First-principles data

When the gas-phase reaction WBr5 + HI → WBr4I + HBr is calculated with transition-state theory with Eckart tunneling on PBE0-D3(BJ)//ωB97X-D3(BJ) (remark: the same calculation in ωB97M-V missed its lab check on rates; strong spin-orbit coupling is left out), the log10 of the rate constant in cm³ molecule⁻¹ s⁻¹ (100 °C, high-pressure limit) is -14.5, the log10 of the rate constant in cm³ molecule⁻¹ s⁻¹ (200 °C, high-pressure limit) is -14.4, the log10 of the rate constant in cm³ molecule⁻¹ s⁻¹ (300 °C, high-pressure limit) is -14.3 and the log10 of the rate constant in cm³ molecule⁻¹ s⁻¹ (400 °C, high-pressure limit) is -14.2. We ran r²SCAN on a Ga atom (bonded to 4 O; 3.87 Å from the defect) at interstitial H (charge -1; as a hydroxyl; nearest metals Ga at 2.3 Å, Ga at 2.4 Å, Ga at 2.6 Å, Ga at 3.0 Å and In at 3.3 Å) in amorphous In-Ga oxide (In:Ga = 1:2) (remark: not checked against measurements; a learned potential made the glass; metals trap two of the electrons, and in HSE06 such forms are almost never as stable as charge +1; without the cell's charged background, about 0.2 eV higher per unit of positive charge; with the core hole its sign may differ) and found that its initial-state Ga 1s binding-energy shift (relative to its element's mean in the defect-free film) is -0.17 eV and its initial-state Ga 1s binding-energy shift (relative to the same atom without the defect) is -0.09 eV. When substitutional vanadium on the aluminum site in PtAl2 (platinum dialuminide) [Fm-3m] (chemical potentials bounded by the elemental phases or spontaneous vacancy formation, competing compounds not considered) is calculated with PBEsol on r²SCAN geometries (remark: not checked against measurements), the solution energy (Pt-rich, V from bulk V) is 0.38 eV and the solution energy (Al-rich, V from bulk V) is 1.67 eV. When Rh filling a single Ni vacancy 0.7 Å beneath the δ-Ni2Si(100) surface with Ni termination (lattice constants ordered b < a < c) is calculated with BEEF-vdW on rescaled rev-vdW-DF2 geometries (remark: the same calculation in rev-vdW-DF2 missed its lab check on pure metals), the segregation energy (from the like site 3.8 Å deep, negative if this site is favored) is 0.01 eV. We ran HSE06 on the nitrogen interstitial in HfZrO4 (HZO) [Pc] (net magnetization 0 μB (q = +5), 1 μB (q = +4), metastable geometry for q = +4) (remark: one charge is never the lowest (negative U); an unsure charge correction; a lower structure may be missing; such energies were too low in their lab check) and found that its vertical emission energy if radiative (electron capture at charge +5) is 0.54 eV. When cleavage on the (10-11) plane of Re (rhenium) [P63/mmc] is calculated with r²SCAN (remark: this method missed its lab check; in r2SCAN the structure is unstable, or nearly so, even before it's strained; leaves out plastic flow and lattice trapping), the Griffith mode-I fracture toughness (lowest over the crack front's directions) is 1.86 MPa m^0.5 and the Griffith mode-I fracture toughness (highest over the crack front's directions) is 1.93 MPa m^0.5. We ran optB88-vdW//rev-vdW-DF2 on AlH(CH3)2 adsorbed on Al/Ni-terminated NiAl(110) precovered with 3.0 Me-amd per nm² (1.64 nm² cell, Me-amd: N,N'-dimethylacetamidinate) (remark: the same calculation in rev-vdW-DF2 missed its lab check on clean surfaces) and found that its adsorption energy (negative if bound) is -0.90 eV. We ran PBEsol ΔSCF on r²SCAN+rVV10 geometries on an O atom (in C4H13N2O3Si; bonded to O and C) of the adsorbed product of the step O-SiH(NMe2)2* + O3 → O-SiH(NMe2)(NMeCH2-OOOH)* (earlier: SiH(NMe2)3 binds at O-H and loses NMe2 as HNMe2) on (101) face of alpha-cristobalite SiO2 carrying 4.9 hydroxyls per square nanometre as single silanols (areal coverage of 0.61 per square nanometer) (remark: its lab check passed, but had no case like this; the product may have lower forms; less sure, as electrons probably drifted into a level that the hole pulls down) and found that its core-level O 1s binding energy (from the vacuum level of the adsorbate-free surface, calibrated to one measured line) is 538.90 eV and its core-level O 1s binding-energy shift (relative to the substrate's own line) is 0.96 eV. When the band of the wag of NH2 bonded to Hf and Si (mixed with the skeletal bend at Si bonded to four N; the lower in wavenumber of 2 such; one mode per cell) at the reacting site after the step N-HfCl(NH2)2* + NH3 → N-Hf(NH2)3* + HCl (earlier: HfCl4 binds at N-H and loses Cl as HCl, then NH3 replaces the grafted group's Cl with NH2, releasing HCl (twice)) on (0001) face of beta-Si3N4 carrying 6.0 NH2 sites and 6.0 NH sites per nm² (in-plane cell area of 1.5 nm²) is calculated with PBEsol (remark: such values missed their lab check in r2SCAN+rVV10; the product may have lower forms; less sure, as it couples to atoms that were held), the harmonic wavenumber is 757 cm-1. We ran ωB97M-V//r²SCAN+rVV10 on the reaction Ga(PMe3)2* + 3 F* → GaF3(PMe3)2(g) at the added Ga atom (originally bonded to 6 F) on GaF3(01-12) with one added GaF3 unit (2.01 nm² cell) (remark: not checked against measurements; a state may be metastable) and found that its desorption energy of the etch product is 3.85 eV. When substitutional tin on the lanthanum site in hexagonal lanthanum oxide [P-3m1] (charge 0, spin 1/2, about C3v symmetry, nucleus: La with 7 O at 2.35 to 2.71 Å, 3.63 Å from the atom with the most spin, mean of 3 alike) is calculated with DD-PBE0 on HSE06 geometries (remark: this charge is never the stable one), the net spin on the atom (in its Voronoi cell) is 0.003 electrons. When an orthorhombic (Pca2_1) HfO2(001) ferroelectric capacitor with Ti-terminated TiN(111) electrodes at zero bias (8 cation planes thick, rock-salt TiN strained to fit the film, abrupt single-domain model, polarization counted from cubic fluorite, with 1 O removed for each outermost cation at its top interface) is calculated with RPBE on r²SCAN+rVV10 geometries (remark: not checked against measurements; electrons in the film probably pin an interface's barrier), the difference between the polarities in the two interfaces' mean electron barrier (polarized up minus down) is -0.59 eV.